DFT results

PBEsol on r²SCAN geometries predicts that Ag substituting for Ti in amorphous Ru$_{50}$Ti$_{50}$ (site average) (remark: not checked against measurements; a learned potential made the glass; only 1 site gave a value) has a substitution energy (against bulk Ag and bulk Ti) of 1.64 eV.
RPBE on r²SCAN geometries predicts that Ge substituting for W in amorphous W$_4$N (site average) (remark: not checked against measurements; a learned potential made the glass) has a substitution energy (against bulk Ge and bulk W) of 0.22 eV.
r²SCAN+rVV10 on rescaled rev-vdW-DF2 geometries gives Ru in place of one Al atom in the top plane of the Al/Ru-terminated RuAl(110) surface (remark: the same calculation in rev-vdW-DF2 missed its lab check on pure metals; the slab may have a lower magnetic state) a substitution energy (Ru taken from solid Ru, Al returned to solid Al) of 2.30 eV.
rev-vdW-DF2 predicts that Si-terminated Mo$_3$Si(110) with one Mo atom 2.4 Å below the surface replaced by Ir (remark: this method missed its lab check on pure metals) has a substitution energy (Ir taken from solid Ir, Mo returned to solid Mo) of 0.43 eV and a segregation energy (from the like site 4.1 Å deep, negative if this site is favored) of -0.30 eV.
BEEF-vdW on rescaled rev-vdW-DF2 geometries predicts that Ge in place of one Si atom 3.4 Å below the Si/Ti-terminated TiSi(210) surface (axes b < c < a) (remark: the same calculation in rev-vdW-DF2 missed its lab check on pure metals) has a substitution energy (Ge taken from solid Ge, Si returned to solid Si) of 0.54 eV and a segregation energy (from the like site 5.0 Å deep, negative if this site is favored) of 0.04 eV.
BEEF-vdW on rescaled rev-vdW-DF2 geometries gives TiN(100) with one N at 4.3 Å depth replaced by Pd (remark: the same calculation in rev-vdW-DF2 missed its lab check on pure metals) a substitution energy (Pd taken from solid Pd, N returned to gaseous NH3 minus 3/2 H2) of 5.96 eV.
rev-vdW-DF2 gives one Zr atom replacing one Si atom 2.7 Å under the Si-terminated (011) face of IrSi (b < a < c setting) (remark: this method missed its lab check on pure metals; a whole plane shifted sideways, so it may depend on the slab's size) a substitution energy (Zr taken from solid Zr, Si returned to solid Si) of -0.02 eV.
PBEsol on r²SCAN geometries gives Zr substituting for W in amorphous W$_{64}$B$_{20}$N$_{16}$ (site average) (remark: not checked against measurements; a learned potential made the glass) a substitution energy (against bulk Zr and bulk W) of -0.51 eV.
PBEsol on r²SCAN geometries gives Ga substituting for Nb in amorphous NbN (site average) (remark: not checked against measurements; a learned potential made the glass) a substitution energy (against bulk Ga and bulk Nb) of 2.44 eV.
RPBE on r²SCAN geometries predicts that Au on W's site in amorphous W64B20N16 (mean over sites) (remark: not checked against measurements; a learned potential made the glass) has a substitution energy (against bulk Au and bulk W) of 1.71 eV.
PBEsol on r²SCAN geometries gives Be substituting for Ni in amorphous Ni$_{55}$W$_{45}$ (site average) (remark: not checked against measurements; a learned potential made the glass) a substitution energy (against bulk Be and bulk Ni) of -0.22 eV.
RPBE on r²SCAN geometries gives Zr substituting for Ta in amorphous Ta$_4$N (site average) (remark: not checked against measurements; a learned potential made the glass) a substitution energy (against bulk Zr and bulk Ta) of 0.03 eV.
RPBE on r²SCAN geometries predicts that Y substituting for Zr in amorphous Cu$_{50}$Zr$_{50}$ (site average) (remark: not checked against measurements; a learned potential made the glass; only 1 site gave a value) has a substitution energy (against bulk Y and bulk Zr) of 0.13 eV.
rev-vdW-DF2 predicts that Sc-terminated ScSi(010) with one Si atom 5.4 Å below the surface replaced by Mg (setting with b > a > c) (remark: this method missed its lab check on pure metals) has a substitution energy (Mg taken from solid Mg, Si returned to solid Si) of 2.42 eV.
RPBE on rescaled rev-vdW-DF2 geometries gives Ir on one top-plane Si site of the Si-terminated MnP-type RhSi(011) surface (b < a < c setting) (remark: the same calculation in rev-vdW-DF2 missed its lab check on pure metals) a substitution energy (Ir taken from solid Ir, Si returned to solid Si) of 2.79 eV and a segregation energy (from the like site 4.2 Å deep, negative if this site is favored) of -0.80 eV.
rev-vdW-DF2 predicts that a single silver solute atom on a substitutional site 2.2 Å below the (0001) surface of titanium (remark: this method missed its lab check on pure metals; magnetic, but relaxed without spin) has a substitution energy (Ag taken from solid Ag, Ti returned to solid Ti) of 0.47 eV and a segregation energy (from the like site 4.5 Å deep, negative if this site is favored) of 0.36 eV.
RPBE on rescaled rev-vdW-DF2 geometries predicts that Si-terminated TaSi$_2$(10$\bar{1}$2) with one Ta atom 0.8 Å below the surface replaced by Rh (remark: the same calculation in rev-vdW-DF2 missed its lab check on pure metals) has a substitution energy (Rh taken from solid Rh, Ta returned to solid Ta) of -0.36 eV and a segregation energy (from the like site 4.2 Å deep, negative if this site is favored) of -1.21 eV.
r²SCAN+rVV10 on rescaled rev-vdW-DF2 geometries gives a single niobium solute atom on a substitutional site 3.6 Å below the (100) surface of copper (remark: the same calculation in rev-vdW-DF2 missed its lab check on pure metals) a substitution energy (Nb taken from solid Nb, Cu returned to solid Cu) of 1.34 eV and a segregation energy (from the like site 5.4 Å deep, negative if this site is favored) of 0.10 eV.
RPBE on r²SCAN geometries predicts that Si substituting for Zr in amorphous Zr$_{41}$Si$_{11}$N$_{48}$ (site average) (remark: not checked against measurements; a learned potential made the glass) has a substitution energy (against bulk Si and bulk Zr) of 2.24 eV.
RPBE on r²SCAN geometries gives Sn substituting for Zr in amorphous Ru$_{50}$Zr$_{50}$ (site average) (remark: not checked against measurements; a learned potential made the glass; only 1 site gave a value) a substitution energy (against bulk Sn and bulk Zr) of 0.63 eV.
r²SCAN+rVV10 on rescaled rev-vdW-DF2 geometries predicts that Sc_Co in the outermost plane of the ferromagnetic Co(0001) surface (remark: the same calculation in rev-vdW-DF2 missed its lab check on pure metals) has a substitution energy (Sc taken from solid Sc, Co returned to ferromagnetic solid Co) of -0.88 eV and a segregation energy (from the like site 4.0 Å deep, negative if this site is favored) of -1.42 eV.
BEEF-vdW on rescaled rev-vdW-DF2 geometries predicts that Mo in place of one Si atom 2.6 Å below the Si/Ti-terminated Ti5Si3(0001) surface (remark: the same calculation in rev-vdW-DF2 missed its lab check on pure metals) has a substitution energy (Mo taken from solid Mo, Si returned to solid Si) of 2.61 eV and a segregation energy (from the like site 5.1 Å deep, negative if this site is favored) of -0.32 eV.
PBEsol on r²SCAN geometries predicts that Pt substituting for W in amorphous Ni$_{55}$W$_{45}$ (site average) (remark: not checked against measurements; a learned potential made the glass; only 1 site gave a value) has a substitution energy (against bulk Pt and bulk W) of -0.32 eV.
r2SCAN predicts that Zr substituting for Ru in amorphous Ru$_{50}$Ti$_{50}$ (site average) (remark: not checked against measurements; a learned potential made the glass) has a substitution energy (against bulk Zr and bulk Ru) of 0.76 eV.